Simulation summary

Formula  System  Method  Remark  Result
La-doped ferroelectric HfO2 (Pca21, 6.25% cation substitution, 1.56% of O sites vacant for charge compensation) with dopants filling adjacent (001) cation planes one after another  Hf30La2O63 supercell, cell shape and volume relaxed to zero stress  r2SCAN+rVV10  -  effective coordination number (ECN) of La 5.9; average length of bonds to La 2.354 angstrom; effective coordination number (ECN) of Hf 6.7; average length of bonds to Hf 2.133 angstrom; effective coordination number (ECN) of O 3.4; average length of bonds to O 2.137 angstrom
rock-salt MgO with 1 Be for Mg in 16 formula units  (001) film clamped to the lattice of TiN, space group Cm  r2SCAN+rVV10  not checked against measurements  strain energy relative to the unstrained cell 4.9 meV per formula unit; average in-plane stress σ_avg (> 0 for tension) 3.5 GPa; biaxial epitaxial strain η (negative = compressive, positive = tensile) 1.18 %